DFT-r2SCAN run on hexagonal Ru5Si3 (space group P6_3/mcm), neutral vacancy on the Si sublattice, 32-atom cell, Si-rich growth conditions finished: formation energy = 2.9 eV
DFT-r2SCAN run on triclinic Cd2Zn4SeTe5 (space group P1) finished: lattice constant a = 4.365 Å, lattice constant b = 7.614 Å, lattice constant c = 11.55 Å
DFT-HSE06 run on cubic MnAu2Ga (space group Fm-3m) finished: theoretical band gap = 0.0 eV
DFT-r2SCAN run on TiTaC2 (space group P-3m1), (10-10) surface, 8.9 Å film finished: surface energy = 3.8 J/m2
DFT-r2SCAN run on ZrNbGe2Sb2 (space group P4mm), neutral C interstitial, 24-atom cell finished: density of states within about 0.4 eV of the Fermi level = 0.311 states/eV per atom
DFT-r2SCAN run on tetragonal Mg2Sc2Co (101) surface (space group I4/mmm), thickness t = 12.3 Å finished: work function = 3.1 eV
r2SCAN+D3(BJ) run on monoclinic HfSnS4 (space group C2/m), Ti incorporated on the Sn sublattice, 1 out of 6 finished: lattice constant a = 12.11 Å, lattice constant b = 3.627 Å, lattice constant c = 6.320 Å, mean distance from the doped site to its 6 nearest neighbours = 2.460 Å, change in volume per atom = -1.190 %
r2SCAN+D3(BJ)+SOC run on tetragonal AgCu9 (space group P4/m), neutral vacancy on the Cu sublattice (next to 12 Cu), 30-atom cell, Cu-rich growth conditions (remark: doubtful: it includes the strain energy of another functional's geometry) finished: formation energy = 1.5 eV
DFT (LDA) run on orthorhombic ordered In0.25Ga0.25Al0.5N (space group Amm2), neutral vacancy on the Ga sublattice, 32-site supercell finished: net spin moment of the cell = 2.999 μB, largest spin moment on one atom = 0.743 μB
DFT (LDA) run on hexagonal C3S (Ca3SiO5) (space group P6_3mc) finished: theoretical widest gap near the Fermi level = 2.759 eV, theoretical gap between filled and empty levels = 2.759 eV
MACE-MPA-0 (machine-learned potential) run on La2CoIr3 (space group R-3m) finished: shear modulus (Hill average) = 37.01 GPa, Young's modulus (Hill average) = 102.8 GPa, highest zone-centre vibration of the computed cell = 188.3 cm⁻¹, energy of mixing from LaIr2 and LaCo2 in the Fd-3m structure = -24.13 meV/atom, Poisson's ratio (Hill average) = 0.389, longitudinal speed of sound in a polycrystal = 3.888 km/s
DFT-r2SCAN run on TaTi2C2Si (space group P-3m1) finished: density of states within about 0.4 eV of the Fermi level = 0.263 states/eV per atom
SOGGA11 run on c-indium sesquioxide, Bi incorporated on the In sublattice (site 1 of 2), 1 out of 16 finished: substitution energy = 1.5 eV
DFT-PBEsol run on triclinic Gd3CuO6 (space group P-1) finished: theoretical band gap = 0.4 eV
DFT-PBEsol run on orthorhombic ordered Cs0.75Na0.25Te (010) surface (space group Immm), thickness t = 6.5 Å finished: surface energy = 0.2 J/m2
DFT-HSE06 run on ordered W0.4Mo0.6Se2, free-standing 2D crystal finished: theoretical widest gap near the Fermi level = 1.976 eV, theoretical gap between filled and empty levels = 1.976 eV